Simulation summary

| compound | symmetry | case | method | calculated band gap [eV] | expt. |
|---|---|---|---|---|---|
| monoclinic Ge$_7$Si | Cm, No. 8 | +2.25% uniaxial strain along [100], other dimensions held | PBEsol | 0.00 | - |
| A15 niobium-germanium | Pm-3n, No. 223 | - | PBEsol+DMFT | 0.00 | band gap 0 eV (A15, a metal, no gap) |
| hexagonal Zn$_3$S$_2$Se | P6$_3$mc, No. 186 | at 2 GPa | B3PW91 | 3.27 | - |
| monoclinic In$_2$AgNi | P2$_1$/m, No. 11 | on the lattice of NiAgSn2 | HSE06 | 0.00 | - |
| hexagonal AuHf$_4$GeC$_2$ | P-6m2, No. 187 | -1.5% biaxial strain in the (0001) plane | r²SCAN+SOC | 0.00 | - |
| monoclinic SrIn$_2$O$_4$ (strontium indate) | C2/m, No. 12 | on the lattice of SrBi2O4 | GW (G0W0@r²SCAN) | 1.87 | unstrained SrIn2O4 (tunnel structure, Pnma): band gap 3.6 eV |
| orthorhombic SO$_2$ (sulfur dioxide) | Aea2, No. 41 | at 0.5 GPa | GW (G0W0@r²SCAN) | 6.70 | - |
| rhombohedral GeSn$_2$S$_3$Se$_3$ | R3, No. 146 | - | r²SCAN+rVV10 | 0.89 | - |